Calculated properties

Formula & Symmetry & Case & Method & Remark & Result & lab value \\
\hline
fluorite-type PtSn$_{2}$ & Fm-3m, cubic & Bi at the Sn position, site fraction 1/16 & DFT (PBE) & - & mean density of states in a window of roughly ±0.4 eV centred on E$_{F}$ 0.406 states/eV per atom & - \\
diamond-cubic Ge & Fd-3m & (111) surface, 16.6 Å film, hydrogen-capped & hybrid DFT (HSE06) & - & E$_{vac}$ − E$_{CBM}$ 3.90 eV & - \\
NbMoC$_{2}$ & P-3m1, trigonal & neutral C self-interstitial, 36-atom host supercell & DFT (r2SCAN) & - & largest displacement magnitude among host-lattice atoms 0.098 Å & - \\
ordered Hf$_{0.5}$Zr$_{0.5}$O$_{2}$ & I4$_{1}$/a, tetragonal & - & PBE+rVV10L & doubtful: it includes the strain energy of another functional's geometry & E$_{mix}$ (ref. HfO$_{2}$ and ZrO$_{2}$, both P42/nmc) 0.824 meV/atom & - \\
Zn2SiO4 & Pbam & (010) surface, 14.0 Å film & DFT-LDA & - & E$_{vac}$ − E$_{CBM}$ 3.52 eV & - \\
Ir$_{2}$SbAsS$_{2}$ & P2$_{1}$, monoclinic & Sn at the Sb position, site fraction 1/4 & DFT (PBEsol) & - & ΔE$_{sub}$ 0.89 eV & - \\
L11 CoPt & R-3m & Zn substituting for Co, 6.25% Zn & DFT (PBEsol) & - & mean density of states in a window of roughly ±0.4 eV centred on E$_{F}$ 1.100 states/eV per atom; near-E$_{F}$ spin polarization -59.81 %; total magnetization of the cell 30.71 Bohr magnetons; largest local spin magnetic moment μ$_{spin}$ 1.823 Bohr magnetons & - \\
ordered ZnSn$_{0.5}$Ge$_{0.5}$O$_{3}$ & R3, rhombohedral & neutral Sn-on-Ge antisite, 40-atom supercell, referenced to the pure elements & PBE+D3(BJ) & doubtful: it includes the strain energy of another functional's geometry & E$_{form}$ -0.22 eV & - \\
LiZn$_{3}$ & P6$_{3}$/mmc, hexagonal & (0001) surface, 6.4 Å thin film & DFT (PBEsol) & - & surface energy per unit area 0.98 J/m^2 & - \\
ordered Ta$_{0.5}$Nb$_{0.5}$PO$_{5}$ & P4mm, tetragonal & neutral Ta-on-P antisite, 28-atom host supercell & HSE06@PBE & - & theoretical largest spacing between adjacent energy levels near the Fermi level 5.208 eV; theoretical energy gap between occupied and unoccupied states 5.208 eV & - \\
WN & - & (11-20) film, about 7 Å thick, with Mo for the outermost W & DFT-LDA & - & theoretical band gap 0.00 eV & - \\
MgPbO$_{2}$ & P4/nmm, tetragonal & (100) surface, 4.8 Å thin film & DFT (PBE) & - & WF 4.17 eV & - \\
Co & Fm-3m, cubic & (111) surface, 10.0 Å thin film & DFT (PBEsol) & - & surface energy per unit area 2.50 J/m^2 & Co (Fm-3m): mean surface energy = 1.95 J/m² (solid-vapour, near melting point) \\
PtCuAl$_{4}$ & P4/mmm, tetragonal & neutral Pt self-interstitial, 24-atom supercell, referenced to the pure elements & MACE-MPA-0 (machine-learned potential) & - & E$_{form}$ -2.19 eV & - \\
WO$_{2}$ & Cmcm, orthorhombic & - & DFT (PBEsol) & - & mean density of states in a window of roughly ±0.4 eV centred on E$_{F}$ 0.775 states/eV per atom & - \\
NaMgVO4 & Cmcm & - & CHGNet 0.3.0 (machine-learned potential) & - & Debye temperature from elastic constants 473.7 K & - \\
B19 TiPt & - & (100) surface, 13.7 Å thin film & DFT-LDA & - & WF 4.38 eV & - \\
GeSb$_{2}$Se$_{2}$Te$_{2}$ & R-3m, rhombohedral & - & DFT (PBEsol) & - & enthalpy of formation -0.06 eV atom⁻¹ & - \\
ordered In$_{0.75}$Ga$_{0.25}$N & P3m1, trigonal & neutral N-site vacancy (site 3 of 4), 32-atom supercell, referenced to the pure elements & DFT (PBEsol) & - & E$_{form}$ 2.21 eV & - \\
CoNiSi4 & P4/mmm & (101) surface, 6.2 Å film & DFT-LDA & doubtful & mean density of states in a window of roughly ±0.2 eV centred on E$_{F}$ 0.230 states/eV per atom & - \\
LaSi$_{2}$TaO$_{8}$ & I-4m2, tetragonal & neutral Si-site vacancy (site 1 of 2), 36-atom host supercell & HSE06@PBE & - & theoretical largest spacing between adjacent energy levels near the Fermi level 3.931 eV; theoretical energy gap between occupied and unoccupied states 3.931 eV & - \\
tetragonal CuI & - & freestanding sheet, 5 monolayers & r2SCAN+D3(BJ) & - & E$_{vac}$ − E$_{CBM}$ 2.63 eV & CuI (F-43m): electron affinity = 3 eV \\
Rb$_{3}$Ge$_{3}$BrCl$_{2}$I$_{6}$ & Cm, monoclinic & - & DFT-LDA & - & atomic volume 34.4 Å³ per atom & - \\
HfTaN$_{2}$ & P-6m2, hexagonal & (11-20) surface, 7.5 Å thin film & DFT (r2SCAN) & - & surface energy per unit area 2.53 J/m^2 & - \\
Zn$_{2}$CdO$_{3}$ & Cmc2$_{1}$, orthorhombic & (100) surface, 10.2 Å thin film & DFT (PBE) & - & ionization potential 6.30 eV & - \\
ScAl2N3 & Cc & - & vdW-DF-cx & doubtful: it includes the strain energy of another functional's geometry & enthalpy of formation -1.79 eV atom⁻¹ & - \\
Tl$_{2}$VCS & P-6m2, hexagonal & (11-20) surface, 6.9 Å thin film & DFT-LDA & - & WF 3.78 eV & - \\
WMoS2Se2 & Cm & sheet, 5 layers & r2SCAN+D3(BJ) & - & avg. NN distance r$_{NN}$ 2.442 Å; vertical height h between the lowest and highest atoms 28.94 Å; average spacing between neighboring layers 6.395 Å & - \\
Pt$_{2}$Si & P31m, trigonal & Ag at the Pt position (11-fold site), site fraction 1/18 & DFT (PBEsol) & - & mean density of states in a window of roughly ±0.4 eV centred on E$_{F}$ 0.141 states/eV per atom & - \\
hexagonal diamond Sn & P63/mmc & P substituting for Sn, 1 in 36 & DFT-LDA & doubtful: it includes the strain energy of another functional's geometry & ΔE$_{sub}$ 0.69 eV & - \\
ordered MoSe$_{0.5}$Te$_{1.5}$ & P-6m2, hexagonal & Cl at the Se position, site fraction 1/6 & hybrid DFT (HSE06) & doubtful: the step to a band edge, which was taken from another method's bands, may not hold here & theoretical energy gap between occupied and unoccupied states 0.000 eV & - \\
ordered AlAs$_{0.5}$Sb$_{0.5}$ & P3m1, trigonal & (11-20) surface, 4.2 Å thin film & HSE06@PBE & - & E$_{vac}$ − E$_{CBM}$ 3.49 eV & - \\